Simulation summary

Hf4TlGaPbN2 [Pmn2_1, orthorhombic], compare: mixture | LDA | band gap calculated within the local density approximation 0.00 eV
SrB12O19 [Pmn21], compare: mixture | LDA | band gap calculated within the local density approximation 7.14 eV
Lu5W2N5 [I4/mmm], compare: mixture | LDA | band gap calculated within the local density approximation 0.00 eV
AlCr2N3 [P-3m1], compare: mixture | LDA | band gap calculated within the local density approximation 0.51 eV